First-principles data

C2H6 adsorbed on H-terminated Si(110), with one H on each top Si atom, not dissociated, surface concentration 0.80E14 cm-2 by r²SCAN+rVV10 => sum of the net atomic Bader charges over the adsorbate -0.01 e, E_vac(after adsorption) − E_vac(before adsorption) -0.04 eV
Si-Si bond oxidation by Cl2 in water (silicon cluster model SiH2(SiH3)-SiH3), +3 explicit H2O, 1 M etchant, 1-step oxidation by DLPNO-CCSD(T)/CBS//B3LYP-D4 plus ωB97M-V/SMD solvation (remark: this method missed its lab check) => G_rel of the reactant complex (RC) at 25 °C, with the infinitely separated reactants set to zero 28.2 kJ/mol, Gibbs energy of the transition state relative to the separated reactants (Si-O forms, Si-Cl forms, Si-Si breaks, Cl-Cl breaks and 2 H transfers, 25 °C) 103.2 kJ/mol, product-complex free energy at 25 °C, referenced to the free reactants -340.0 kJ/mol